Simulation summary

Compound  Space group  Functional  Heat of formation [eV/atom]
TlKCl2  Fm-3m, no. 225  r2SCAN+rVV10  -1.73